{"formula": "CdSc2In", "sg": "C2/m", "xc": "PET-MAD-S 1.6 (machine-learned potential)", "G_VRH [GPa]": 33.45, "Young's modulus (Voigt–Reuss–Hill average) [GPa]": 85.85, "Poisson's ratio ν_H in the Hill approximation": 0.283, "polycrystalline longitudinal elastic wave velocity v_l [km s⁻¹]": 4.305, "v_t (polycrystal) [km s⁻¹]": 2.367, "Debye characteristic temperature from elastic data [K]": 280.1}
{"formula": "MoHfO₄", "sg": "I4₁/amd, #141", "case": "bismuth-for-molybdenum substitution, 1-in-4 replacement", "xc": "WC", "calculated E_LUMO − E_HOMO [eV]": 0.000}
{"formula": "Ca2Pd3Bi", "sg": "R-3m", "xc": "r2SCAN", "electronic density of states near the Fermi level (within about 0.4 eV) [states/eV per atom]": 0.440}
{"formula": "Cu₂AuLa₂", "sg": "P4/mbm, #127", "case": "cobalt-for-copper substitution, 1-in-12 replacement", "xc": "MACE-MPA-0 (machine-learned potential)", "substitution energy [eV]": 0.05}
{"formula": "Al₂PAs", "sg": "Pca2₁, #29", "xc": "PET-OMat-S (machine-learned potential)", "E_f [eV atom⁻¹]": -0.39}
{"formula": "Bi₄Ni₄Ti₃", "sg": "I4̄2m, #121", "xc": "PBEsol", "E_f [eV atom⁻¹]": -0.30}
{"formula": "SnAlAgTe₄", "sg": "I4̄, #82", "case": "silicon-for-aluminum substitution, 1-in-5 replacement", "xc": "r2SCAN", "unit-cell parameter a [Å]": 6.369, "c-axis lattice parameter [Å]": 11.82, "⟨d⟩ from the doped site to its 4 NNs [Å]": 2.540, "relative change in volume per atom [%]": 0.738}
{"formula": "Ag₈Au", "sg": "I4/mmm, #139", "case": "(110) slab, film thickness 12.2 Å", "xc": "PET-OMat-S (machine-learned potential)", "surface formation energy [J m⁻²]": 0.81}
{"formula": "AlScN₂", "sg": "P3m1, #156", "case": "tin-for-aluminum substitution (site 1 of 2), 1-in-8 replacement", "xc": "LDA", "remark": "doubtful", "net μ_spin per cell [μ_B]": 0.425, "largest single-site spin moment (m_max) [μ_B]": 0.064}
{"formula": "CaBaO₂", "sg": "Pnma, #62", "case": "(010) slab, film thickness 5.5 Å", "xc": "HSE06", "E_vac − E_CBM [eV]": 0.89}
{"formula": "HoOH", "sg": "F4̄3m, #216", "xc": "MACE-MPA-0 (machine-learned potential)", "G_VRH [GPa]": 71.94, "Young's modulus (Voigt–Reuss–Hill average) [GPa]": 184.1, "stiffness matrix element C11 [GPa]": 235.0, "stiffness matrix element C12 [GPa]": 90.95, "stiffness matrix element C44 [GPa]": 71.87, "Poisson's ratio ν_H in the Hill approximation": 0.279}
{"formula": "GaAl₃Pt₂Rh₄Ir₂Mn₄", "sg": "Fmm2, #42", "xc": "HSE06", "remark": "doubtful: it includes the strain energy of another functional's geometry", "E_f [eV atom⁻¹]": -0.93}